We ran r²SCAN on a neutral missing manganese atom in manganese silicon nitride (space group #33) (in the manganese-rich limit) and found that its unrelaxed formation energy is 4.46 eV.
When a neutral missing fluorine atom in F7 Sc1 Sr2 (space group #14) (in the fluorine-rich limit, 4e position at fractional coordinates 0.38, 0.57, 0.63) is calculated with r²SCAN, the unrelaxed formation energy is 6.67 eV and the change of net moment is 1 μB.
When a neutral missing nickel atom in γ-ZrNiH3 (in the nickel-rich limit) is calculated with r²SCAN, the unrelaxed formation energy is 1.38 eV and the change of net moment is 0.0 μB.
When a neutral missing oxygen atom in Ba1 Mg1 O8 Si2 Sr2 (space group #164) (under O-rich growth conditions, lattice site 2d (1/3, 2/3, 1.0)) is calculated with r²SCAN, the unrelaxed formation energy is 6.16 eV and the change of net moment is 0.0 μB.
We ran r²SCAN on a neutral missing tungsten atom in N6 W5 (space group #193) (under W-rich growth conditions, lattice site 4d (1/3, 2/3, 0)) and found that its unrelaxed formation energy is 1.52 eV.
We ran r²SCAN+rVV10 on a neutral missing sulfur atom in tungsten sulfide selenide (space group #164) (in the sulfur-rich limit) and found that its unrelaxed formation energy is 3.69 eV and its change of net moment is 0.0 μB.
We ran r²SCAN+rVV10 on a neutral missing zinc atom in ordered Cd0.75Zn0.25Te (space group #215) (in the zinc-rich limit) and found that its unrelaxed formation energy is 2.92 eV and its change of net moment is 0.0 μB.
We ran r²SCAN on a neutral Mg vacancy in Mg2GaPN4 (space group Pmn21) (Mg-rich) and found that its unrelaxed formation energy is 6.83 eV and its change of net moment is 2 μB.
When a neutral missing oxygen atom in monoclinic titanium(II) oxide (space group #12) (Wyckoff 4i, x = 0.18, y = 0, z = 0.32, oxygen-rich growth) is calculated with r²SCAN+U, the unrelaxed formation energy is 6.54 eV.
When a neutral Ge vacancy in GaGeTe (space group R-3m) (Ge-rich) is calculated with r²SCAN+rVV10, the unrelaxed formation energy is 3.66 eV and the change of net moment is 0.0 μB.
When a neutral missing aluminum atom in Al22 Mg7 O40 (space group #8) (under Al-rich growth conditions, 2a site at x = 0.14, y = 0, z = 0.39) is calculated with r²SCAN, the unrelaxed formation energy is 12.45 eV and the change of net moment is 2.9 μB.
When a neutral missing zinc atom in zinc(II) sulfide (space group #156) (under Zn-rich growth conditions, 1a site at x = 0, y = 0, z = 0.25) is calculated with r²SCAN, the unrelaxed formation energy is 4.78 eV.
We ran r²SCAN on a neutral missing boron atom in B8 Cu1 Dy2 O16 (space group #14) (in the boron-rich limit, 4e position at fractional coordinates 0.13, 0.69, 0.12) and found that its unrelaxed formation energy is 11.01 eV and its change of net moment without 4f moments is 1 μB.
We ran r²SCAN on a neutral missing tungsten atom in Gd6 O12 W1 (space group #148) (in the tungsten-rich limit) and found that its unrelaxed formation energy is 19.52 eV and its change of net moment is 0.0 μB.
When a neutral missing selenium atom in Ge2 Sb2 Se5 (space group #164) (under Se-rich growth conditions, lattice site 2d (1/3, 2/3, 0.8)) is calculated with r²SCAN+rVV10, the unrelaxed formation energy is 2.42 eV and the change of net moment is 0.0 μB.
We ran r²SCAN on a neutral missing manganese atom in B4 Mn2 W1 (space group #71) (in the manganese-rich limit) and found that its unrelaxed formation energy is 2.23 eV.
When a neutral O vacancy in yavapaiite-type BaGe(PO4)2 (space group C2/m) (site 4i at 0.23 0 0.55, O-rich) is calculated with r²SCAN, the unrelaxed formation energy is 5.03 eV and the change of net moment is 0.0 μB.
When a neutral Bi vacancy in BaBi2O4 (space group C2/m) (site 4i at 0.43 0 0.74, Bi-rich) is calculated with r²SCAN+rVV10, the unrelaxed formation energy is 7.75 eV and the change of net moment is 1 μB.
We ran r²SCAN on a neutral single vacancy in bcc hafnium metal (in the hafnium-rich limit) and found that its unrelaxed formation energy is 2.29 eV.
We ran r²SCAN on a neutral missing boron atom in B6 Rh1 Sc2 (space group #55) (B-rich environment, lattice site 4h, frac. coords 0.02 0.29 0.5) and found that its unrelaxed formation energy is 2.21 eV and its change of net moment is 0.0 μB.
We ran r²SCAN+rVV10 on a neutral S vacancy in KNbS4 (space group C2/c) (site 8f at 0.1 0.26 0.65, S-rich) and found that its unrelaxed formation energy is 1.10 eV and its change of net moment is 0.0 μB.
When a neutral In vacancy in In2AsP (space group I-42d) (In-rich) is calculated with r²SCAN+rVV10 (remark: ends as As on In's site beside a vacancy of As), the unrelaxed formation energy is 4.60 eV and the change of net moment is 0.8 μB.
When a neutral missing samarium atom in Co1 Ge1 Sm1 (space group #62) (in the samarium-rich limit) is calculated with r²SCAN, the unrelaxed formation energy is 3.44 eV and the change of net moment without 4f moments is 0.5 μB.
We ran r²SCAN on a neutral missing gallium atom in L21 Ni2TiGa (in the gallium-rich limit) (remark: ends as Ni on Ga's site beside a vacancy of Ni) and found that its unrelaxed formation energy is 3.19 eV and its change of net moment is 0.0 μB.